WMoO4 (Cm), nanosheet, 2-layer-thick film by CHGNet 0.3.0+D3(BJ) (machine-learned potential) -> cleavage energy Ecl 0.5 J m-2
SnSb2Te4, neutral antisite antimony on the tin sublattice (SbSn) in a sheet, 28-atom cell, chemical potentials of the pure elements by DFT (PBE) -> defect formation enthalpy ΔHf 0.9 eV
YNbO4 (Imm2), (010) surface, slab thickness = 6.6 Å by HSE06@PBE -> calculated direct band gap 5.615 eV [measured: bulk YNbO4 (C2/c): optical gap 4.1 eV (absorbance spectrum)]
InN, (10-10) surface, slab thickness = 6.1 Å by DFT (r2SCAN) (remark: doubtful: it includes the strain energy of another functional's geometry) -> surface energy σ 1.4 J m-2
1T-SnSSe, nanosheet, 3-layer-thick film by rev-vdW-DF2 (remark: doubtful) -> ionization potential (IP) 6.5 eV
In2Al3As4Sb (R3m) by DFT (PBEsol) (remark: doubtful: the gap is so narrow that the bands may be inverted) -> electron band mass 0.04 m0
AuInSn (P3m1) by PET-OMAD-S (machine-learned potential) -> atomic volume 23 Å^3/atom
Tl2BiSbSe4 (C2/m) by DFT (PBEsol) -> cell parameter a 14.94 angstrom, unit-cell edge length b 4.197 angstrom, unit cell dimension c 7.270 angstrom, ρ 7.789 g cm⁻³, mean nearest-neighbour distance 2.966 angstrom, lattice parameter β (conventional cell) 99.31 °